* Al replacing Si at the N-terminated wurtzite AlN(000-1)/C54 TiSi2(001) coincidence interface, lowest-energy site, 1 solute per 0.79 nm², 4:9 surface-cell match, 0.1° rotation, AlN strained 2.5% and 1.9%, a < b < c setting: r²SCAN (remark: an idealized interface, with no sites tried inside the AlN) closest Al-Si separation at the solute atom 2.57 angstrom, closest Al-Ti separation at the solute atom 2.76 angstrom, QTAIM charge of the Al solute 1.28 e, magnetic moment of the Al solute (Hirshfeld) 0.00 Bohr magnetons, Voronoi cell volume of the Al solute 16.6 Å^3
* wz-AlN:Ca,Zr with 8.33% Ca and 8.33% Zr as percentages of all cation sites, (0001) film, in-plane biaxial strain +1%, a single quasi-random Al40Ca4Zr4N48 configuration: r²SCAN+rVV10 average bond distance of Zr to its bonded neighbors 2.077 angstrom
* amorphous indium-gallium oxide (2:1 In:Ga), O atom (bonded to 4 In; 3.49 Å from the defect) at interstitial H (charge -1; as a hydroxyl; nearest metals In at 2.5 Å, In at 2.6 Å, In at 2.7 Å, Ga at 2.8 Å and Ga at 3.1 Å): r²SCAN (remark: not checked against measurements; a learned potential made the glass; metals trap two of the electrons, and in HSE06 such forms are almost never as stable as charge +1; includes a lasting rearrangement of the glass; without the cell's charged background, about 0.2 eV higher per unit of positive charge; with the core hole its sign may differ) initial-state oxygen 1s core-electron binding energy minus its mean value in the film without defects 0.57 eV, initial-state O 1s core-level binding energy shift relative to the same atom in the defect-free structure 0.37 eV
* bare (0001) surface of β-Si3N4 in a reconstructed form, one impact of a neutral 50 eV Ar atom, normal incidence, impact line 0.67 Å from a N atom 0.5 Å below the top and 1.64 Å from a Si atom 0.9 Å below the top, slab at 0 K: r²SCAN molecular dynamics (remark: one trajectory, not a mean) total kinetic energy of the atoms remaining at the end of the 525 fs trajectory 3.51 eV, ΔE_pot at end of run (525 fs) 7.71 eV, energy transferred to the surrounding solid, modelled by damping, over the full 525 fs trajectory 33.38 eV
* zinc blende Si0.5Ge0.5 in F-43m, substitutional B on the Si site next to a Si monovacancy (B_Si–V_Si), ordered compound, not a random alloy, M_tot(q = -1) = 2 μB, M_tot(q = -2) = 1 μB: HISS (remark: the spin is unsure; the pair isn't bound at some charges; this method missed its lab check) (-1/-2) level relative to the valence band maximum 1.11 eV, (-1/-2) level's depth below the conduction band minimum 0.24 eV
* decomposition of surface-bound MoF6 to surface-bound MoF5 and F on Mo(321) with 7.2 coadsorbed CO per nm², lateral cell area: 1.11 nm²: harmonic transition-state theory on RPBE//rev-vdW-DF2 (remark: the layer rearranges into a higher form than its reference, and a lower one may exist; may be too fast, as any rise to the separated fragments isn't counted) common logarithm of the reaction probability per surface collision from the gas phase at 300 °C, layer blocking not included -4.9
* interstitial H in amorphous In-Sn-Zn oxide (In:Sn:Zn = 1:1:1), charge -1, as a hydroxyl whose O is bonded to Sn at 2.08 Å, Zn at 2.19 Å, In at 2.40 Å, with the next O 1.7 Å from H: r²SCAN (remark: a learned potential made the glass; this method's wavenumbers just missed their lab check) harmonic ν(O-H) 3086 cm-1, d(O–H) 0.998 angstrom, Bader charge on H 0.64 e
* amorphous mixed oxide of indium, gallium and zinc in the atomic proportions 1:3:6, O atom (bonded to 1 In and 2 Ga; 3.82 Å from the defect) at an O vacancy holding one H (charge +1; as H on metal; the missing O was bonded to 1 Ga and 3 Zn; nearest metals Zn at 1.6 Å, Ga at 2.3 Å, Zn at 2.5 Å, Ga at 3.0 Å and Zn at 3.2 Å): r²SCAN (remark: such values missed their lab check; a learned potential made the glass) ¹⁷O NMR quadrupolar coupling parameter C_Q 4.90 MHz, electric field gradient asymmetry parameter 0.36
* Cu substituting for Al at the Σ7 (321)[-111] symmetric tilt grain boundary in CsCl-type NiAl, one solute atom per 0.92 nm²: PBEsol (remark: not checked against measurements) Rice-Wang ΔW_sep per solute, most favorable free-surface site on either side of the fracture (< 0 embrittling) 0.44 eV
* amorphous InGaZnO4 (cooled at 3 K/ps), Ga atom (with a share of the trapped electrons; neighbours O at 1.83 and 1.90 Å; H at 1.65 Å; nearest metal In at 2.86 Å; 1.37 Å from the defect) at an O vacancy with one H 2.3 Å away (charge -1; as H on metal; the missing O was bonded to 2 In and 1 Ga; the metals nearest to the vacant site are Ga at 1.4 Å, In at 1.8 Å, In at 2.2 Å, Ga at 3.3 Å and Zn at 3.5 Å): LAK ΔSCF on r²SCAN geometries (remark: not checked against measurements; a learned potential made the glass; metals trap two of the electrons, and in HSE06 such forms are almost never as stable as charge +1; without the cell's charged background, about 0.2 eV higher per unit of positive charge) core-electron binding energy shift ΔCEBE of Ga 2p from the Ga mean in the defect-free film -0.45 eV
* Ga–O cleavage reaction Ga(OH)2(H2O)–OSi(OH)3 + HF + H3O⁺ in water (gallium silicate cluster model), pathway with the new ligand coordinating to the metal first, 3 additional explicit waters, preformed etchant complex at 1 mol/L: ωB97M-V/C-PCM//B3LYP-D4 (remark: this method missed its lab check; the change with temperature is unreliable; the metal has fewer neighbors than in many solids, so may react far more easily than its film; the metal may hold too few waters; ωB97M-V's barriers on metals are below measured ones; forms with a further bridge, which can be much lower, were left out) lg(k/s⁻¹) per bond from Eyring theory at 80 °C and c(preassociated etchant) = 1 mol/L 3.6
* monoclinic HfO2(-111) hydroxylated to 2.3 bridged and 2.3 terminal OH groups/nm², surface O atom (bonded to H and Hf, and to Hf of the adsorbate; accepting an H bond from O; 0.1 Å above the adsorbate-free surface's top heavy atom) beside intact adsorbed Hf(OiPr)4, adsorption density 0.57 nm⁻²: r²SCAN on r²SCAN+rVV10 geometries ground-state QTAIM charge of O -1.31 e, O Bader charge (core-hole state, incl. hole charge) -0.84 e
* the transition state in the aqueous oxidation of the Si-H bond of SiH(GeH3)2-H (a cluster model of SiGe) by peracetic acid, 3 further explicit waters, etchant at 1 mol/L, one-step oxidation; at this point: Si-O forms, H-O forms, Si-H breaks, O-O breaks and H transfer: ωB97M-V/SMD//B3LYP-D4 Si-H Wiberg bond order (bond to the leaving group) 0.65, IAO partial charge of the central Si 0.60 e, leaving H atom charge (IAO) -0.10 e, forming-bond Si–O Wiberg index 0.44
* aqueous-phase oxidative attack of Br2 on the Ge–Ge bond of a Ge(GeH3)(OH)2-GeH3 cluster representing germanium, +3 explicit H2O, 1 M etchant, 1-step oxidation: LC-ωPBE-D3(BJ)/SMD//B3LYP-D4 (remark: this method missed its lab check; ωB97M-V's barriers for Ge and SiGe are far above those from measured etch rates) Gibbs energy of activation at 25 °C taken as the largest increase from the reactants or any preceding minimum 95.2 kJ/mol, base-10 logarithm of the per-bond Eyring rate in s⁻¹ at 25 °C and an etchant concentration of 1 mol L⁻¹ -3.9
* amorphous Ga-Zn oxide (Ga:Zn = 1:1), Ga atom (neighbours O at 1.78, 1.84 and 1.90 Å; nearest metal Zn at 2.68 Å; 1.56 Å from the defect) with the most spin in its sphere at an O vacancy (charge +1; the missing O was bonded to 2 Ga and 1 Zn; nearest metals Ga at 1.6 Å, Ga at 2.0 Å, Zn at 2.4 Å, Zn at 3.1 Å and Zn at 3.2 Å): r²SCAN (remark: a learned potential made the glass; this form is never the stable one in HSE06) s-orbital spin population in the atom's PAW sphere 0.088 electrons, p-projected spin density integrated over the atomic PAW sphere 0.115 electrons, atomic d spin population ρd within the PAW radius 0.010 electrons
* reaction SiH3CH3* → CH3* + SiH3* on Si-terminated IrSi(011) (axes b < a < c) precovered with 4.4 PF3 per nm², lateral cell area: 1.57 nm²: optB88-vdW//rev-vdW-DF2 (remark: not checked against measurements; an adsorbed state may be short-lived) energy of reaction with all species adsorbed separately -0.31 eV